When Mg3GeTa6O20 (No. 35) is calculated with HSE, the calculated band gap is 4.4 eV. When Ba6Mg20In3 (No. 166) (pair: In Mg) is calculated with a learned potential, in random cells that it relaxed and DFT didn't, the ordering energy by a learned potential, in cells that it relaxed and DFT didn't is 15 meV per atom. When NaCu2VO4 (No. 15) is calculated with r²SCAN, the formation energy is -1.7 eV/atom. We ran HSE on Cu4Mg4NiO9 (No. 44) and found that its largest atomic moment is 1.67 μB and its magnetisation is 0.00 T. We ran r²SCAN on CsZr16Se18 (Pmm2) and found that its formation energy is -1.6 eV/atom. When a (1 1 1)-oriented surface of ordered BeGeAs1.5P0.5 (No. 5) is calculated with r²SCAN (remark: may be polar), the surface energy is 1.1 J/m2. We ran r²SCAN on KSr4SiS4 (No. 50) and found that its density is 3.22 g/cm³, its energy above competing phases is 44 meV/atom and its cohesive energy is 4.40 eV/atom. When the (211) surface of YPd2 (Fd-3m) is calculated with r²SCAN, the surface energy is 1.4 J/m2. We ran r²SCAN on a (0 1 0)-oriented surface of LiLu2CuSe4 (No. 14) (remark: perhaps lowered by a distortion) and found that its surface energy is 0.4 J/m2. We ran r²SCAN on phenacite-type trigermanium tetranitride and found that its formation energy is -0.2 eV/atom. As measured, Ge3N4 (phase not stated) has a formation enthalpy of -15.7 kcal/mol (298 K). When BaCaH4 (P-1) is calculated with r²SCAN, the shear modulus is 17 GPa and the Young's modulus is 43 GPa. We ran r²SCAN on Mg5Hf13N16 (P2/m) and found that its volume is 12 Å³/atom. We ran r²SCAN on Sr3PtHf2O9 (No. 14) and found that its bulk modulus is 175 GPa. When a (20-21)-oriented surface of YNi2Zn3 (No. 191) (NM calculation) is calculated with r²SCAN, the work function is 4.2 eV. We ran RPBE on the (100) surface of Co2GaGe (P21) (remark: on (100), next to Co) and found that its barrier to splitting adsorbed H2 in RPBE is 0.28 eV, its transition-state energy for splitting H2 in RPBE is -0.17 eV and its energy of H2's fragments side by side in RPBE is -0.19 eV. When Co8Mn7CrS16 (No. 81) is calculated with r²SCAN (remark: the magnetic order is undecided), the net magnetic moment is 0.7 μB/atom.